- Ta4Ir intermetallic (I4/m), copper atom occupying an iridium lattice site, site fraction 1/5: OFR2 (remark: doubtful: it includes the strain energy of another functional's geometry) substitution energy 2.08 eV
- Ag2PdSn (P-6m2), Cd substituting for Pd, 1 in 9: hybrid DFT (HSE06) substitution energy -0.84 eV
- NbMo5Pt2 intermetallic (P-4m2), zinc atom occupying a platinum lattice site, site fraction 1/8: DFT (r2SCAN) substitution energy 0.53 eV
- lanthanum cobalt boride (LaCo4B) (P6/mmm), zirconium atom occupying a lanthanum lattice site (18-fold site), site fraction 1/6: PET-OMat-S (machine-learned potential) substitution energy -0.93 eV
- Cu2SiSe3 (Imm2), arsenic atom occupying a selenium lattice site (next to 3 Cu and 1 Si), site fraction 1/15: DFT (LDA) (remark: doubtful: it includes the strain energy of another functional's geometry) substitution energy 1.01 eV
- titanium iron carbide (TiFe3C) (Pm-3m), tungsten atom occupying a titanium lattice site, site fraction 1/8: vdW-DF-cx (remark: doubtful: it includes the strain energy of another functional's geometry) substitution energy 1.46 eV
- Ti3Mo3PtAl intermetallic (R3), gallium atom occupying an aluminum lattice site, site fraction 1/4: DFT-PBEsol substitution energy -0.13 eV
- V2TiMoS8 (Pmm2), Pb substituting for V (site 2 of 2), 1 in 4: rVV10 substitution energy 5.20 eV
- Ir3In7 intermetallic (Im-3m), copper atom occupying an iridium lattice site, site fraction 1/12: MACE-MPA-0 (machine-learned potential) substitution energy 0.48 eV
- NH4At (P-43m), oxygen atom occupying a nitrogen lattice site, site fraction 1/8: DFT-PBEsol substitution energy 3.15 eV
- CaCu2GeS4 (I-42m), phosphorus atom occupying a sulfur lattice site, site fraction 1/16: r²SCAN+D3(BJ)-ATM (remark: doubtful: it includes the strain energy of another functional's geometry) substitution energy 1.66 eV
- barium titanium tin oxide (Ba2TiSnO6) (Pmm2), sulfur atom occupying an oxygen lattice site (site 1 of 5), site fraction 1/24: MS-PBEl (remark: doubtful: it includes the strain energy of another functional's geometry) substitution energy 3.63 eV
- zinc oxide (ZnO), rhodium atom occupying a zinc lattice site, site fraction 1/18: SevenNet-0 (machine-learned potential) substitution energy 2.93 eV
- Hg2Zn4S3Se3 (P1), Bi substituting for S (site 2 of 3), 1 in 6: hybrid DFT (HSE06) substitution energy 2.73 eV
- perovskite ZnGeO3 (Pnma), platinum atom occupying a zinc lattice site, site fraction 1/8: optB88-vdW (remark: doubtful: it includes the strain energy of another functional's geometry) substitution energy 4.65 eV
- 4Hb-TaSe2 (P63/mmc), Sb substituting for Se (site 2 of 2), 1 in 32: rVV10 (remark: doubtful: the cells may differ in a second way, such as a distortion that only some of them made, so their differences needn't come from the stated change) substitution energy 2.00 eV
- molybdenum ruthenium cobalt silicide (MoRuCoSi3) (R3m), vanadium atom occupying a molybdenum lattice site (4-fold site), site fraction 1/6: r²SCAN+rVV10 substitution energy -0.66 eV
- PdNiGa intermetallic (P4/nmm), zinc atom occupying a gallium lattice site, site fraction 1/8: PET-MAD-S 1.6 (machine-learned potential) substitution energy 0.77 eV
- RuAl2 intermetallic (I4/mmm), niobium atom occupying an aluminum lattice site, site fraction 1/18: MACE-MPA-0 (machine-learned potential) substitution energy 1.30 eV
- Nb3Rh intermetallic (Pm-3n), manganese atom occupying a niobium lattice site, site fraction 1/24: r²SCAN+rVV10 (remark: doubtful: it includes the strain energy of another functional's geometry) substitution energy 0.37 eV
- FeIr3 intermetallic (Pm-3m), rhodium atom occupying an iridium lattice site, site fraction 1/24: DFT (r2SCAN) substitution energy -0.10 eV
- TiMo3S7Se (Pm), arsenic atom occupying a sulfur lattice site (site 6 of 7), site fraction 1/28: DFT (LDA) (remark: doubtful: it includes the strain energy of another functional's geometry) substitution energy 2.22 eV
- ScBr2I (C2/m), zirconium atom occupying a scandium lattice site, site fraction 1/8: DFT (r2SCAN) (remark: doubtful: it includes the strain energy of another functional's geometry) substitution energy 1.73 eV
- calcium titanium nickel arsenide (Ca2TiNi3As4) (C222), antimony atom occupying an arsenic lattice site (site 2 of 3), site fraction 1/12: DFT (r2SCAN) (remark: doubtful: it includes the strain energy of another functional's geometry) substitution energy 0.88 eV
- γ-InSe (R3m), Re substituting for In (site 2 of 2), 1 in 14: PET-OMat-S (machine-learned potential) (remark: doubtful: it includes the strain energy of another functional's geometry) substitution energy 3.79 eV
- anti-NiAs-type NbN, cobalt atom occupying a niobium lattice site, site fraction 1/24: r²SCAN+rVV10 substitution energy 3.26 eV
- BaZrGeO5 (C2/c), aluminum atom occupying a germanium lattice site, site fraction 1/4: DFT (r2SCAN) substitution energy -1.14 eV
- thortveitite-type In2Si2O7, germanium atom occupying an indium lattice site, site fraction 1/6: r²SCAN+rVV10 substitution energy 2.75 eV
- YPd4Au3 intermetallic (Pmma), silver atom occupying a palladium lattice site (site 1 of 2), site fraction 1/16: MACE-MPA-0 (machine-learned potential) substitution energy 0.38 eV
- lead tin selenide (PbSnSe2) (P-1), arsenic atom occupying a selenium lattice site (next to 2 Pb and 4 Sn), site fraction 1/12: MS-B86bl (remark: doubtful: it includes the strain energy of another functional's geometry) substitution energy 0.87 eV
- CsHSe (R3m), antimony atom occupying a selenium lattice site, site fraction 1/16: r²SCAN+D3(BJ) substitution energy 2.68 eV
- zirconium titanium platinum silicide (ZrTi2Pt3Si3) (P3m1), aluminum atom occupying a silicon lattice site (site 1 of 3), site fraction 1/12: DFT (LDA) (remark: doubtful: it includes the strain energy of another functional's geometry) substitution energy 0.77 eV